When AlAtBr<sub>6</sub> (P2<sub>1</sub>, No. 4) is calculated with r2SCAN+rVV10, the formation energy from the elements is -0.71 eV/atom.

We ran r2SCAN+rVV10 on SrNdCuSe<sub>3</sub> (Cmcm, No. 63) and found that its formation energy from the elements is -1.79 eV/atom.

We ran r²SCAN on Fe<sub>4</sub>P<sub>6</sub>ON<sub>12</sub> (I-43m, No. 217) and found that its formation energy from the elements is -0.54 eV/atom.

When FrCoF<sub>6</sub> (P-1, No. 2) is calculated with r2SCAN+U, the formation energy from the elements is -1.96 eV/atom.